HSE06 run on theta-Al2O3, complex of magnesium at the aluminum position and magnesium at the aluminum position, charge 0, spin 1, on the Al site with 6 O at a mean 1.93 Å and the Al site with 6 O at a mean 1.93 Å, about Ci symmetry, nucleus: O with 2 Al at 1.75 to 1.92 Å and 2 Mg at 2.01 to 2.06 Å, 2.83 Å from the atom with the most spin, mean of 2 alike finished: principal component of A(¹⁷O) with the smallest absolute value = 1.18 MHz, intermediate-magnitude principal value of the ¹⁷O hyperfine tensor = 1.27 MHz, largest-magnitude principal value of the ¹⁷O hyperfine tensor = -7.20 MHz, core contribution to the ¹⁷O Fermi contact term = 2.21 MHz
RPBE//rev-vdW-DF2 run on SiH2Cl2* → SiH2Cl* + Cl* step on NiSi2(111) with Si termination and 8.7 Cl per nm² preadsorbed, simulation cell of 1.15 nm² in the surface plane (remark: not checked against measurements; the surface itself rearranges; the layer rearranges into a higher form than its reference, and a lower one may exist) finished: reaction energy with each species adsorbed separately = 3.29 eV
r2SCAN run on Ge DB backed by three O atoms near the Ge(110)/GeO2 interface, 2.0 Å into the amorphous GeO2 from interface 2, total charge 0, reaction: Ge• + H2 → Ge-H + H (remark: one path at one site in one model; an end point may not be fully relaxed; the end is hardly a minimum; not checked against measurements) finished: EFS − E(DB⁰) − E(H2, gas) = 1.16 eV
RPBE on rescaled PBEsol geometries run on W (Im-3m, #229), step along the [0-11] direction, of the type produced by an offcut toward (100), on the (211)-oriented surface, non-reconstructed (833) vicinal slab, 1 ML step height, 10.0 Å terrace width (remark: such dipoles came out smaller than the few measured ones) finished: step-induced dipole moment μ per edge repeat (μ > 0 lowers the work function) = 0.213 D
HSE06 on r²SCAN geometries run on non-crystalline InGaZnO4 formed by cooling at 3 kelvin per picosecond, In atom (bonded to 4 O; to 5 O without the defect; 2.40 Å from the defect) at an O vacancy holding one H (charge +1; as H on metal; the missing O was bonded to 2 In and 2 Zn; nearest metals Zn at 1.9 Å, In at 2.0 Å, Zn at 2.3 Å, In at 2.4 Å and Ga at 3.4 Å) (remark: such values missed their lab check, which had only other elements; a learned potential made the glass) finished: ¹¹⁵In nuclear quadrupole coupling constant (C_Q) = 358 MHz
r²SCAN+rVV10 run on clean InP(110), surface In atom (bonded to 3 P, and to O of the adsorbate; 0.5 Å below the adsorbate-free surface's top heavy atom) beside intact adsorbed RuO4, surface coverage 0.68 nm⁻² (remark: partly dissociated, with a bond stretched by over 18%; at best metastable, as a reacted form is lower) finished: shortest In–P bond length = 2.52 Å, longest In–P bond = 2.57 Å, surface–adsorbate In–O bond length = 2.23 Å
PBEsol run on polar o-HfO2 co-doped on the cation sublattice with Sr (6.25%) and W (6.25%), fully relaxed at zero stress, one Hf28Sr2W2O64 special quasirandom structure, uniform switching path that exchanges the polar and spacer layers (remark: not checked against measurements) finished: total energy change on polarization reversal with the dopant configuration frozen = -6.3 meV per formula unit, ferroelectric polarization Ps along c, half of the total reversal 2P_s = 52.9 μC/cm²
r²SCAN+rVV10 run on hydroxylated (101) face of α-cristobalite SiO2 with 4.9 OH nm⁻² present as single silanols, band of the umbrella of CH3 bonded to C (mixed with the bend of CH bonded to two C and Ru; C-C stretch of CH bonded to two C and Ru; 2 modes per cell) at the reacting site before the step O-Ru(EtCp)* + N2H4 → O-Ru(NHNH2)* + EtCpH (earlier: Ru(EtCp)(dmpd) binds at O-H and loses dmpd as Hdmpd; dmpd = 2,4-dimethylpentadienyl), lateral cell size 1.6 nm² (remark: such values missed their lab check in r2SCAN+rVV10) finished: intensity-weighted ⟨ν̃_harm⟩ = 1396 cm-1
ωB97M-V//ωB97X-D3(BJ) run on bimolecular gas-phase insertion step SiF2 + YCl3 → Y(SiClF2)Cl2 (remark: this method missed its lab check on activation energies) finished: activation enthalpy at 298 K relative to the separated reactants on the singlet surface = -17.9 kJ mol⁻¹
PBEsol + non-self-consistent spin-orbit coupling on rescaled r²SCAN geometries run on Ta2N (tantalum nitride) (P-3m1, #164) (remark: not checked against measurements) finished: bulk ballistic conductance per unit area along [11-20] at 300 K = 0.655 ×10¹⁵ S/m²
LAK on r²SCAN geometries run on amorphous indium gallium zinc oxide with an atomic ratio of In:Ga:Zn = 5:1:6, Ga atom (bonded to 5 O; to 4 O without the defect; 3.27 Å from the defect) at an O vacancy (charge +2; the missing O was bonded to 4 Zn; nearest metals Zn at 2.0 Å, Zn at 2.1 Å, Zn at 2.1 Å, Zn at 2.3 Å and Ga at 3.3 Å) (remark: such values missed their lab check; a learned potential made the glass) finished: ⁷¹Ga C_Q = -15.7 MHz
PBE0-D3(BJ)//ωB97X-D3(BJ) run on ligand-exchange reaction Mo(C3H5)(C5H5)(CO)2 + TiCl4 → MoCl(C5H5)(CO)2 + Ti(CH2CHCH2)Cl3 in the gas phase (remark: not checked against measurements) finished: enthalpy of the singlet transition state for step 1 of 2 relative to the separated reactants at 298 K = 127.3 kJ mol⁻¹
RPBE on r²SCAN geometries run on TaN (tantalum nitride) (P-62m, #189), Cr in solid solution, chemical potentials bounded by the elemental phases or spontaneous vacancy formation, competing compounds not considered (remark: not checked against measurements; may not be converged with the cell's size; this route is in doubt) finished: equilibrium activation energy for diffusion by the interstitial mechanism, relative to its most stable site (Ta-rich limit) = 6.99 eV, equilibrium activation energy for diffusion by the interstitial mechanism, relative to its most stable site (N-rich limit) = 8.95 eV
ωB97X-D3(BJ) run on first-order saddle point along the gas-phase silylation pathway from SiH2I2 + SiH2Cl2 to SiHCl2SiHI2 + H2, S = 0 pathway finished: forming H-H bond distance = 0.99 Å, MBO of the forming H–H bond = 0.37
r2SCAN run on a-In-Zn-O (cation ratio In:Zn = 1:1), O atom (bonded to 3 In and 1 Zn; 3.68 Å from the defect) at interstitial H (charge -1; as a hydroxyl; nearest metals Zn at 2.4 Å, Zn at 2.5 Å, Zn at 2.8 Å, Zn at 2.8 Å and Zn at 2.8 Å) (remark: such values missed their lab check; a learned potential made the glass; it may ionize in a larger cell; metals trap two of the electrons, and in HSE06 such forms are almost never as stable as charge +1) finished: oxygen-17 quadrupolar coupling C_Q = -2.28 MHz, asymmetry parameter η of the electric field gradient tensor = 0.48
r²SCAN+rVV10 on rev-vdW-DF2 geometries run on bare MgO(100), ordered monolayer of the sulfonic acid C10H5F17O3S (R-SO3H → RSO3* + H*, R = 1H,1H,2H,2H-perfluorodecyl, H* on a surface anion), 3.79 molecules per nm², 2 per cell (remark: not checked against measurements) finished: reaction energy per molecule relative to the uncoated surface and gas-phase molecules (negative = favorable) = -3.25 eV
r2SCAN run on cubic In2O3, zinc at the indium position, In site surrounded by 6 O atoms averaging 2.19 Å away, m_tot(q = 0) = 1 μB, m_tot(q = -1) = 0 μB, q = 0 not in its ground-state configuration (remark: the same atoms are lower as another defect; from an extrapolated curve; such barriers missed their lab check, and real ones can be far lower) finished: Marcus barrier for conduction-band electron capture by the 0 charge state = 0.25 eV
ωB97M-V/SMD//B3LYP-D4 run on reaction of Sn(OH)3-OIn(OH)2(H2O) with HF in water breaking the Sn-O bond (cluster model of an In, Ga, Zn or Sn oxide such as IGZO or ITO), plus 3 explicit H2O, etchant conc. 1 M, route beginning with attachment of the incoming group to the metal (remark: this method missed its lab check; the metal has fewer neighbors than in many solids, so may react far more easily than its film; the metal may hold too few waters; ωB97M-V's barriers on metals are below measured ones; forms with a further bridge, which can be much lower, were left out) finished: effective activation Gibbs energy at 25 °C (maximum rise above the lowest preceding minimum, reactants included) = 53.6 kJ mol⁻¹, log10 of the reaction rate per bond in 1/s from the Eyring equation at 25 °C with 1 M etchant = 3.4
r2SCAN run on intermetallic ZrAl3 (I4/mmm, #139), (001)-oriented surface, D023 structure, 17.2 Å slab, relaxed in the 1×1 cell, cut between atomic planes 2.14 Å apart, with 1 Al per cell outermost on one side and 2 Al per cell on the other, on the side cut with 1 Al per cell outermost, for the Al atom 2.06 Å below the outermost atom (remark: r2SCAN probably overstates the clean faces' magnetism) finished: outward relaxation relative to the bulk-terminated position = 0.00 Å, in-plane shift Δr∥ from the bulk lattice site = 0.00 Å, q_Bader = -0.32 e, nearest Al–Zr separation = 2.814 Å, magnetic moment on the atom = 0.00 μB
HSE06 run on hexagonal GaN, complex of phosphorus at the nitrogen position and fluorine at the nitrogen position, charge +1, spin 1/2, about C1 symmetry, nucleus: P with 4 Ga at 2.22 to 2.25 Å, part of the defect, 2.23 Å from the atom with the most spin (remark: this charge is never the stable one) finished: Voronoi atomic spin population ρ = 0.025 electrons, spin-up minus spin-down s occupation in the atom's PAW sphere = 0.002 electrons, p-orbital spin population in the atom's PAW sphere = 0.012 electrons, d-orbital spin population in the atom's PAW sphere = 0.002 electrons
HSE06 run on N on As's site with added H near the interface of Al2O3 on As-terminated In0.5Ga0.5As(001), 3.8 Å deep in In0.5Ga0.5As, interface 1, top As-terminated In0.5Ga0.5As(001)/Al2O3 interface (remark: one site in one model; not checked against measurements) finished: ΔE(passivation) with H2 molecules as the source or sink of atoms, for εF at midgap in In0.5Ga0.5As (negative values exothermic) = -0.75 eV
RPBE on r²SCAN+rVV10 geometries run on a shorted capacitor of polar (Pca21) Hf0.5Zr0.5O2 (111) between Ir(111) electrodes, 6 cation planes thick, ordered alloy, fcc Ir strained to fit the film, abrupt single-domain model, polarization counted from cubic fluorite, with 1/2 O removed for each outermost cation at its top interface, polarized toward the top interface (remark: not checked against measurements; includes any change in the interface's reconstruction) finished: formation energy of the O-deficient interface from the stoichiometric one, referenced to O2 at 0 K without correction = 2.42 eV per O removed
CCSD(T)//ωB97X-D3(BJ) run on gas-phase proton-transfer reaction In(CH3)3 + PH3 → In(CH3)2(PH2) + CH4 (remark: the same calculation in ωB97M-V missed its lab check on activation energies; its basis overbinds saddles with such heavy atoms, so the barrier is probably too low) finished: activation enthalpy at 298 K relative to the separated reactants on the singlet surface = 107.6 kJ mol⁻¹
PBEsol on HSE06 geometries run on 4H-SiC (P63mc), Re on Si's site, 4H polytype, charge 0, spin 1/2, on the hexagonal site of Si, about Cs symmetry, nucleus: Si with 4 C at 1.88 to 1.89 Å, 3.13 Å from the atom with the most spin (remark: a mean over unlike nuclei or directions; the isotropic part lacks core polarization) finished: Fermi-contact hyperfine coupling a for silicon-29 = -54.2 MHz, ²⁹Si anisotropic HFCC A_aniso (A∥ = A_iso + 2A_aniso) = -3.28 MHz
RPBE//rev-vdW-DF2 run on O transfer to the surface (MoO2Cl2* → MoOCl2* + O*) on the Si-terminated (112) slab of tetragonal MoSi2 with a preadsorbed Cl layer of 4.8 atoms nm⁻², simulation cell of 1.24 nm² in the surface plane (remark: the surface itself rearranges; the layer rearranges into a higher form than its reference, and a lower one may exist; the saddle has no imaginary mode on a rigid slab; the reactant is unbound in this method, so this means little) finished: reaction barrier measured from the adsorbed reactant = 0.35 eV
RPBE run on V2AlC (P63/mmc), MAX-phase structure, in tension along [0001], other stresses relaxed finished: true tensile stress σ at ε = 15% = 28.0 GPa, true tensile stress σ at ε = 17.5% = 29.4 GPa, true tensile stress σ at ε = 20% = 29.8 GPa, true tensile stress σ at ε = 22.5% = 29.2 GPa, true tensile stress σ at ε = 25% = 28.1 GPa
r²SCAN molecular dynamics run on m-HfO2(-111) fluorinated to 18.3 F atoms/nm², one impact of a neutral 25 eV F atom, incidence normal to the surface, impact site 0.1 Å from the uppermost Hf atom, passing 0.54 Å from F sitting 1.8 Å above the top and 0.10 Å from Hf sitting at the top, target at 0 K, depths relative to the host's topmost atom, positive down (remark: one trajectory, not a mean) finished: projectile KE after 0.6 fs = 25.02 eV, projectile KE after 4.5 fs = 25.06 eV, projectile KE after 8.5 fs = 23.96 eV, projectile KE after 12.9 fs = 14.11 eV, projectile KE after 14.4 fs = 10.38 eV, projectile KE after 19.7 fs = 9.62 eV
HSE06 run on rutile SnO2 (P4_2/mnm, #136), sulfur diffusing interstitially, path: the lowest for long-range travel along one line, charge +2 (remark: not checked against measurements) finished: migration barrier Em = 1.42 eV
HSE06 ΔSCF on r²SCAN+rVV10 geometries run on clean wurtzite ZnO(10-10), surface O atom (bonded to 3 Zn, and to Ti of the adsorbate; level with the adsorbate-free surface's top heavy atom; one of 2 alike) beside the adsorbed product of the step Ti(OiPr)4 → Ti(OiPr)3* + OiPr*, surface coverage 0.75 nm⁻² (remark: its lab check passed, but had no case like this; the product may have lower forms) finished: O 1s BE (vs. E_vac of the adsorbate-free surface, one-point calibration to experiment) = 535.55 eV, O 1s BE shift from the substrate signal = 0.18 eV
optB88-vdW//rev-vdW-DF2 run on elementary step HCHO* → HCO* + H* on CH3-covered Ru(0001) with 5.9 preadsorbed CH3 per nm², simulation cell of 1.02 nm² in the surface plane (remark: not checked against measurements; an adsorbed state may be short-lived) finished: reaction energy with each species adsorbed separately = -0.57 eV
harmonic transition-state theory on rev-vdW-DF2 run on reaction Rh(acac)(cod)* → Rh(acac)* + cod* on Rh(111) precovered with 23.5 B per nm², 1.57 nm² cell, acac: acetylacetonate, cod: 1,5-cyclooctadiene (remark: this method missed its lab check on clean surfaces' barriers; the layer has a lower arrangement that the search missed; the barrier may be far too high, as the path may not begin at the reactant's lowest pose; the surface itself rearranges; the layer rearranges into a higher form than its reference, and a lower one may exist; the search may have missed a lower arrangement of the layer; the path may rise further; only an estimate, as no saddle converged; may be too fast, as any rise to the separated fragments isn't counted) finished: log10 of the reactive uptake coefficient per gas-surface collision at T = 300 °C = 0.0
optB88-vdW//rev-vdW-DF2 run on Ir(C2H4)Cp adsorbed on Ir(211) precovered with 4.4 CO per nm², 1.82 nm² cell (remark: the same calculation in rev-vdW-DF2 missed its lab check on clean surfaces; the clean surface's cell may differ in width) finished: shift in adsorption energy vs. the clean surface (positive if weaker) = 0.35 eV